the reaction H2* → 2 H* on Ru(0001) precovered with 6.9 Cl per nm², 1.02 nm² cell | rev-vdW-DF2 | H-H distance in the transition state (breaking bond): 1.18 Å | magnitude of the transition state's imaginary frequency (rigid slab): 770 cm-1 | net Bader charge on the adsorbate in the transition state: -0.12 e | zero-point correction to the forward barrier: 0.00 eV
reaction H$_{2}$* → 2 H* on Si-terminated Mo$_{3}$Si(110) precovered with 8.9 Cl per nm², A = 1.35 nm² | rev-vdW-DF2 (remark: the saddle has no imaginary mode on a rigid slab; the saddle is mainly another motion than the bond's breaking) | H-H distance in the transition state (breaking bond): 1.57 Å | net Bader charge on the adsorbate in the transition state: -0.66 e | zero-point correction to the forward barrier: 0.06 eV
reaction H2* → 2 H* on Mo(110) precovered with 1.7 PhMe per nm², A = 1.75 nm² | rev-vdW-DF2 (remark: the search may have missed a lower arrangement of the layer) | H-H distance in the transition state (breaking bond): 1.05 Å | magnitude of the transition state's imaginary frequency (rigid slab): 747 cm-1 | net Bader charge on the adsorbate in the transition state: -0.35 e | zero-point correction to the forward barrier: -0.07 eV
the reaction H2* → 2 H* on Ni-terminated δ-Ni2Si(100) (axes b < a < c) precovered with 5.7 SiCl per nm², 1.05 nm² cell | rev-vdW-DF2 | H-H distance in the transition state (breaking bond): 1.27 Å | magnitude of the transition state's imaginary frequency (rigid slab): 867 cm-1 | net Bader charge on the adsorbate in the transition state: -0.12 e | zero-point correction to the forward barrier: -0.10 eV
H$_{2}$* + I* → HI* + H* step on Al/Sc-terminated Al$_{3}$Sc(111) bearing an I precoverage of 6.0 atoms per nm², A = 1.16 nm² | rev-vdW-DF2 (remark: the barrier may be too high, as the path starts above the reactants' lowest state) | H-H distance in the transition state (breaking bond): 0.99 Å | H-I distance in the transition state (forming bond): 1.93 Å | magnitude of the transition state's imaginary frequency (rigid slab): 60 cm-1 | net Bader charge on the adsorbate in the transition state: -0.72 e | zero-point correction to the forward barrier: 0.00 eV